DFT results

| formula | case | method | remark | result |
|---|---|---|---|---|
| (101) surface of α-cristobalite SiO2 with a single-silanol density of 4.9 nm⁻² | etch step (*O)2TiF2 + HF(g) → (*O)TiF3 + *OH (HF breaking the Ti-O back bond; once the site has reacted with 1 HF; Ti in place of the reacting Si atom; the site also has a dative bond to *OH), 1.63 nm² surface cell | HSE06-D3(BJ)//r2SCAN+rVV10 with a ωB97M-V cluster correction | not checked against measurements | reactant adsorption energy (negative if bound) -0.67 eV; ΔE_rxn from isolated reactants to product -0.38 eV |
| clean Si(001)-(2×1) surface | reaction SiH2Cl2(g) → SiHCl2* + H* (dissociative adsorption) at neighbouring atoms of two dimers in one row (bare Si and bare Si), 2.36 nm² surface cell | r2SCAN+rVV10 | not checked against measurements | adsorption energy before reaction (negative if bound) -0.42 eV |